Calculated properties

orthorhombic Sr2AuF6 (Cmce, #64) was studied in r2SCAN meta-GGA, where its C44 equals 29.3 GPa, its C55 equals 26.7 GPa and its C66 equals 27.0 GPa.

LaPdAuSn (P-3m1) was studied in r2SCAN meta-GGA, where its C11 equals 142 GPa, its C12 equals 77.7 GPa, its C13 equals 71.1 GPa, its C33 equals 89.6 GPa, its C44 equals 27.1 GPa and its C14 equals -9.3 GPa.

monoclinic LiSr3IrO6 (C2/c, #15) was studied in r2SCAN meta-GGA, where its C11 equals 164 GPa, its C12 equals 66.7 GPa, its C13 equals 72.0 GPa, its C22 equals 189 GPa, its C23 equals 74.9 GPa and its C33 equals 174 GPa.

Within r2SCAN meta-GGA, BaTm2CuO5 (Pnma) is found to have a C11 of 261 GPa, a C12 of 80.8 GPa, a C13 of 102 GPa, a C22 of 321 GPa, a C23 of 70.9 GPa and a C33 of 206 GPa.

CaNiPd3O8 (R-3m) was studied in r2SCAN+U, where its C11 equals 229 GPa, its C12 equals 75.2 GPa, its C13 equals 40.0 GPa, its C33 equals 93.3 GPa, its C44 equals 27.5 GPa and its C14 equals -4.3 GPa.

Within r2SCAN meta-GGA, monoclinic Ca2RhZn (P21/m, #11) is found to have a C46 of 2.0 GPa.

Within r2SCAN meta-GGA, Ag2Au3Zn4 (C2/m) is found to have a C44 of 24.0 GPa, a C55 of 22.3 GPa, a C66 of 38.9 GPa, a C15 of 21.8 GPa, a C25 of -27.6 GPa and a C35 of 1.5 GPa.

triclinic Mg4IrSn (P-1, #2) was studied in r2SCAN meta-GGA, where its C44 equals 34.0 GPa, its C55 equals 6.1 GPa, its C66 equals 9.7 GPa, its C14 equals -1.4 GPa, its C15 equals -9.5 GPa and its C16 equals 4.4 GPa.

Within r2SCAN meta-GGA, monoclinic SrBiO3 (C2/c, #15) is found to have a C11 of 181 GPa, a C12 of 78.5 GPa, a C13 of 99.3 GPa, a C22 of 175 GPa, a C23 of 80.3 GPa and a C33 of 185 GPa.

triclinic Ni3Mn2Nb(PO4)6 (P1, #1) was studied in r2SCAN+U, where its C11 equals 152 GPa, its C12 equals 83.5 GPa, its C13 equals 75.2 GPa, its C22 equals 191 GPa, its C23 equals 79.6 GPa and its C33 equals 171 GPa.

Within r2SCAN meta-GGA, cubic K2UZrO6 (Fm-3m, #225) is found to have a C11 of 316 GPa, a C12 of 70.6 GPa and a C44 of 63.5 GPa.

Within r2SCAN meta-GGA, Bi6MgO4(PO4)4 (P-1) is found to have a C45 of 12.0 GPa, a C46 of 3.9 GPa and a C56 of 5.7 GPa.

Within r2SCAN+rVV10, triclinic C18H14N4O2 (P-1, #2) is found to have a C44 of 6.3 GPa, a C55 of 7.9 GPa, a C66 of 10.6 GPa, a C14 of -2.5 GPa, a C15 of -0.3 GPa and a C16 of 5.6 GPa.

Within r2SCAN meta-GGA, Zr2NiRh (Amm2) is found to have a C11 of 205 GPa, a C12 of 138 GPa, a C13 of 152 GPa, a C22 of 184 GPa, a C23 of 126 GPa and a C33 of 208 GPa.

Within r2SCAN meta-GGA, monoclinic La6ZnAl3 (P21/m, #11) is found to have a C44 of 11.6 GPa, a C55 of 13.9 GPa, a C66 of 26.9 GPa, a C15 of -10.0 GPa, a C25 of 3.7 GPa and a C35 of -3.0 GPa.

α-CrPO4 was studied in r2SCAN+U, where its C44 equals 52.4 GPa, its C55 equals 71.8 GPa and its C66 equals 70.3 GPa.

Within r2SCAN meta-GGA, orthorhombic WCoP (Pnma, #62) is found to have a C44 of 127 GPa, a C55 of 141 GPa and a C66 of 158 GPa.

Within r2SCAN meta-GGA, monoclinic La4Ga2Ge5 (P2/m, #10) is found to have a C11 of 130 GPa, a C12 of 51.8 GPa, a C13 of 32.3 GPa, a C22 of 131 GPa, a C23 of 45.8 GPa and a C33 of 130 GPa.

Within r2SCAN meta-GGA, monoclinic ScPt2Sn2 (P21/m, #11) is found to have a C44 of 34.1 GPa, a C55 of 34.1 GPa, a C66 of 37.6 GPa, a C15 of 14.9 GPa, a C25 of 2.6 GPa and a C35 of 17.0 GPa.

Rb2Pt(H2O2)(CN)4 (C2/c) was studied in r2SCAN meta-GGA, where its C11 equals 33.1 GPa, its C12 equals 19.5 GPa, its C13 equals 8.5 GPa, its C22 equals 44.1 GPa, its C23 equals 13.7 GPa and its C33 equals 13.4 GPa.

Within r2SCAN meta-GGA, tetragonal ordered Hf0.25Zr0.75Rh (P4/mmm, #123) is found to have a C11 of 184 GPa, a C12 of 178 GPa, a C13 of 170 GPa, a C33 of 198 GPa, a C44 of 43.8 GPa and a C66 of 44.7 GPa.

AgPtRhO4 (Imma) was studied in r2SCAN meta-GGA, where its C44 equals 53.5 GPa, its C55 equals 46.8 GPa and its C66 equals 27.0 GPa.

triclinic C8H10BrNO (P-1, #2) was studied in r2SCAN+rVV10, where its C24 equals -6.5 GPa, its C25 equals 2.5 GPa, its C26 equals 6.3 GPa, its C34 equals -10.4 GPa, its C35 equals 2.0 GPa and its C36 equals -4.8 GPa.

monoclinic ordered Ba2.5Sr2.5In (C2/m, #12) was studied in r2SCAN meta-GGA, where its C11 equals 21.8 GPa, its C12 equals 10.6 GPa, its C13 equals 8.0 GPa, its C22 equals 19.8 GPa, its C23 equals 11.3 GPa and its C33 equals 16.5 GPa.

tetragonal Ir2MoGa (P4/mmm, #123) was studied in r2SCAN meta-GGA, where its C11 equals 541 GPa, its C12 equals 127 GPa, its C13 equals 220 GPa, its C33 equals 376 GPa, its C44 equals 151 GPa and its C66 equals 122 GPa.

Within r2SCAN+rVV10, NaOH·H2O (Pbca) is found to have a C11 of 50.2 GPa, a C12 of 9.4 GPa, a C13 of 29.5 GPa, a C22 of 48.0 GPa, a C23 of 14.5 GPa and a C33 of 75.3 GPa.

Within r2SCAN meta-GGA, monoclinic Rh3Te4 (C2/m, #12) is found to have a C44 of 41.0 GPa, a C55 of 39.2 GPa, a C66 of 40.6 GPa, a C15 of -15.7 GPa, a C25 of 8.4 GPa and a C35 of 8.5 GPa.

Ca2SiO4 (P21/m) was studied in r2SCAN meta-GGA, where its C46 equals -6.2 GPa.

Ca2InBi6 (C2/m) was studied in r2SCAN+rVV10, where its C46 equals -9.3 GPa.

Within r2SCAN+rVV10, rhombohedral PbBi6PtI12 (R-3, #148) is found to have a C11 of 24.6 GPa, a C12 of 7.8 GPa, a C13 of 9.5 GPa, a C33 of 24.6 GPa, a C44 of 9.2 GPa and a C14 of 4.7 GPa.

Within r2SCAN meta-GGA, monoclinic PdAgAu (C2, #5) is found to have a C46 of -16.4 GPa.

Cs3GaS3 (C2/m) was studied in r2SCAN+rVV10, where its C11 equals 43.0 GPa, its C12 equals 8.6 GPa, its C13 equals 22.2 GPa, its C22 equals 21.9 GPa, its C23 equals 17.6 GPa and its C33 equals 33.4 GPa.